{"compound": "Rb4Cu6O5", "space_group": "#157", "method": "r2SCAN+U", "bulk modulus [GPa]": 14}
{"compound": "Zn4Ge3Se10", "space_group": "#122", "method": "r2SCAN+rVV10", "bulk modulus [GPa]": 41}
{"compound": "SiC (carborundum)", "space_group": "#31", "method": "r2SCAN", "bulk modulus [GPa]": 222, "observed": "SiC (phase not stated): bulk modulus = 214 GPa (ceramic, armour-grade tile, density 3.155 g/cm3, ultrasonic)"}
{"compound": "Cu2HgSnTe4", "space_group": "I-42m", "method": "r2SCAN", "bulk modulus [GPa]": 49}
{"compound": "RbTe2O6", "space_group": "#166", "method": "r2SCAN", "bulk modulus [GPa]": 111}
{"compound": "Na16Ga4GeTe12", "space_group": "#197", "method": "r2SCAN", "bulk modulus [GPa]": 19}
{"compound": "Ti5Si2C3 MAX phase", "method": "PBEsol", "bulk modulus [GPa]": 189}
{"compound": "Pd12O6BrCl11", "space_group": "#4", "method": "r2SCAN", "bulk modulus [GPa]": 55}
{"compound": "Li4ZrGa6Al9", "space_group": "#166", "method": "r2SCAN", "bulk modulus [GPa]": 74}
{"compound": "LaZn2Si2", "space_group": "I4/mmm", "method": "r2SCAN", "bulk modulus [GPa]": 88}
{"compound": "ScCr(BO3)2", "space_group": "R-3", "method": "r2SCAN+U", "bulk modulus [GPa]": 194}
{"compound": "Mn2Au", "space_group": "#139", "method": "r2SCAN", "bulk modulus [GPa]": 112}
{"compound": "Cs4Pd", "space_group": "#139", "method": "r2SCAN+rVV10", "bulk modulus [GPa]": 3}
{"compound": "CuBe2AlSe4", "space_group": "#82", "method": "r2SCAN", "bulk modulus [GPa]": 76}
{"compound": "Ag2In2TeSe3", "space_group": "#5", "method": "r2SCAN+rVV10", "bulk modulus [GPa]": 51}
{"compound": "Li5Ni2Si2", "space_group": "#164", "method": "r2SCAN", "bulk modulus [GPa]": 49}